First-principles data

We ran HSE06 at r2SCAN's lattice on the (Mg_In–Hᵢ) defect complex in indium phosphide (C3v-symmetric defect, net charge 0) (remark: the cell may be too small) and found that its H–P bond length at the defect (64-site supercell, single k-point) is 1.409 Å and its Mg–H bond length at the defect (64-site supercell, single k-point) is 2.072 Å.